pyrochlore Ru2Bi2O7, -1.5% biaxial strain in the (110) plane by DFT-LDA -> strain energy per atom 6.879 meV per atom, direction-averaged in-plane stress σip (positive for tension) -6.135 GPa
BiTlSe2 (space group R-3m, rhombohedral), +2.4% biaxial strain in the (0001) plane, other dimensions held by DFT (PBEsol) -> strain energy per atom 9.839 meV per atom, direction-averaged in-plane stress σip (positive for tension) 2.205 GPa
GeTe, ultrathin sheet, +1.5% biaxial strain in its plane by PET-MAD-S 1.6 (machine-learned potential) (remark: doubtful: it relaxed to a cell whose proportions differ from the given one's by over 8%) -> strain energy per atom 2.761 meV per atom, average in-plane stress (tensile positive) 0.593 N/m
CoLi4F7 (space group F-43m, cubic), +0.75% biaxial strain in the (001) plane by PET-OMat-S (machine-learned potential) -> strain energy per atom 0.222 meV per atom, direction-averaged in-plane stress σip (positive for tension) 0.304 GPa
Ge2Sb2S5 (space group Cm, monoclinic), +0.8% uniaxial strain along [001] by r2SCAN meta-GGA (remark: doubtful: the cells may differ in a second way, such as a distortion that only some of them made, so their differences needn't come from the stated change) -> strain energy per atom 0.792 meV per atom, uniaxial stress (+ tensile, − compressive) -0.697 GPa
ZrTi3Si2Ge2 (space group Pm), -0.5% biaxial strain in the (001) plane by PET-OMat-S (machine-learned potential) -> strain energy per atom 0.603 meV per atom, direction-averaged in-plane stress σip (positive for tension) -1.172 GPa
CoSb3 (space group Im-3, cubic), +1% uniaxial strain along [111] by MACE-MPA-0 (machine-learned potential) -> strain energy per atom 0.914 meV per atom, uniaxial stress (+ tensile, − compressive) 1.234 GPa
Al2Cu3Ag3 (space group R-3m, rhombohedral), -3.6% biaxial strain in the (0001) plane, other dimensions held by DFT (PBEsol) (remark: doubtful) -> strain energy per atom 40.93 meV per atom
Ti2PbBaO6 (space group I4mm, tetragonal), +2% biaxial strain in the (110) plane by DFT (PBE) -> strain energy per atom 2.958 meV per atom, direction-averaged in-plane stress σip (positive for tension) 1.863 GPa
CoMnSc12Te4 (space group P-62m, hexagonal), +2.25% biaxial strain in the (0001) plane by MACE-MPA-0 (machine-learned potential) -> strain energy per atom 6.852 meV per atom, direction-averaged in-plane stress σip (positive for tension) 2.194 GPa
ordered CuIn0.5Ga0.5O2 (space group P-3m1, trigonal), +2.4% biaxial strain in the (0001) plane, other dimensions held by MACE-MPA-0 (machine-learned potential) -> strain energy per atom 11.53 meV per atom, direction-averaged in-plane stress σip (positive for tension) 5.582 GPa
MnTe (space group P63/mmc), +2% uniaxial strain along [11-20] by MACE-MPA-0 (machine-learned potential) (remark: not the ground state) -> strain energy per atom 1.287 meV per atom, uniaxial stress (+ tensile, − compressive) 0.859 GPa
AlGa3O6 (space group Cm), +2% biaxial strain in the (010) plane by GFN1-xTB (tight binding) -> strain energy per atom 6.580 meV per atom, direction-averaged in-plane stress σip (positive for tension) 4.623 GPa
Nb2ZrHf2N5 (space group I4mm, tetragonal), +0.8% biaxial strain in the (100) plane by PET-MAD-S 1.6 (machine-learned potential) -> strain energy per atom 1.935 meV per atom, direction-averaged in-plane stress σip (positive for tension) 3.322 GPa
ordered Sn0.5Ge0.5O (space group P4/nmm, tetragonal), +4.5% biaxial strain in the (001) plane, other dimensions held by r²SCAN+rVV10 -> strain energy per atom 39.29 meV per atom, direction-averaged in-plane stress σip (positive for tension) 8.489 GPa
ordered In0.75Ga0.25As (space group Pmm2, orthorhombic), +2% biaxial strain in the (001) plane by SevenNet-0 (machine-learned potential) -> strain energy per atom 4.329 meV per atom, direction-averaged in-plane stress σip (positive for tension) 1.204 GPa
PdCo (space group P3m1, trigonal), +2.4% uniaxial strain along [0001], other dimensions held by PET-OMat-S (machine-learned potential) -> strain energy per atom 6.661 meV per atom, uniaxial stress (+ tensile, − compressive) 6.472 GPa
zinc-blende InAs (space group F-43m), -1.5% biaxial strain in the (001) plane by DFT (PBEsol) -> strain energy per atom 2.949 meV per atom, direction-averaged in-plane stress σip (positive for tension) -1.147 GPa
NaCl-type MgSe, +2.4% biaxial strain in the (111) plane, other dimensions held by PBE+D4 -> strain energy per atom 11.30 meV per atom, direction-averaged in-plane stress σip (positive for tension) 3.454 GPa
wurtzite CdO (space group P63mc), +3% biaxial strain in the (11-20) plane, other dimensions held by DFT (PBE) -> strain energy per atom 16.91 meV per atom, direction-averaged in-plane stress σip (positive for tension) 5.223 GPa
Ni2PtFe (space group R-3m, rhombohedral), -0.5% uniaxial strain along [0001] by SevenNet-l3i5 (machine-learned potential) -> strain energy per atom 0.280 meV per atom, uniaxial stress (+ tensile, − compressive) -1.440 GPa
B2 ZnEr, +2% uniaxial strain along [110], other dimensions held by PET-OMat-S (machine-learned potential) -> strain energy per atom 2.881 meV per atom, uniaxial stress (+ tensile, − compressive) 2.059 GPa
SnSi3CGe3 (space group Cm, monoclinic), +2% uniaxial strain along [100], other dimensions held by DFT (PBEsol) -> strain energy per atom 4.102 meV per atom, uniaxial stress (+ tensile, − compressive) 3.387 GPa
AuNi7 (space group P4/mmm, tetragonal), -4.5% biaxial strain in the (001) plane by SevenNet-l3i5 (machine-learned potential) -> strain energy per atom 32.61 meV per atom, direction-averaged in-plane stress σip (positive for tension) -11.05 GPa
LaAgSb2 (space group P4/nmm), -1.2% biaxial strain in the (100) plane by r2SCAN meta-GGA -> strain energy per atom 2.921 meV per atom, direction-averaged in-plane stress σip (positive for tension) -1.437 GPa
WC (space group P63mc, hexagonal), +3.6% biaxial strain in the (0001) plane by MACE-MPA-0 (machine-learned potential) -> strain energy per atom 49.01 meV per atom, direction-averaged in-plane stress σip (positive for tension) 16.45 GPa
CoMnGe (space group P63/mmc, hexagonal), +2% biaxial strain in the (0001) plane by PET-OMat-S (machine-learned potential) -> strain energy per atom 10.44 meV per atom, direction-averaged in-plane stress σip (positive for tension) 6.537 GPa
SnTiPb2O6 (space group Pmm2, orthorhombic), +1.5% biaxial strain in the (001) plane by SevenNet-l3i5 (machine-learned potential) -> strain energy per atom 3.594 meV per atom, direction-averaged in-plane stress σip (positive for tension) 2.882 GPa
BC2N (space group Pmm2, orthorhombic), -2.25% biaxial strain in the (100) plane, other dimensions held by SevenNet-0+D3(BJ) (machine-learned potential) -> strain energy per atom 18.28 meV per atom, direction-averaged in-plane stress σip (positive for tension) -23.53 GPa
LiNbO3-type TiZnO3, +1.5% uniaxial strain along [1-100] by PET-OMAD-S (machine-learned potential) -> strain energy per atom 1.400 meV per atom, uniaxial stress (+ tensile, − compressive) 2.937 GPa
BiNaS2 (space group I41/amd, tetragonal), +1.2% uniaxial strain along [100] by DFT-LDA -> strain energy per atom 1.373 meV per atom, uniaxial stress (+ tensile, − compressive) 1.724 GPa
ordered Cd0.5Zn0.5C2N2S2 (space group I-4, tetragonal), +2.4% biaxial strain in the (001) plane by DFT (PBEsol) -> strain energy per atom 1.164 meV per atom, direction-averaged in-plane stress σip (positive for tension) 0.388 GPa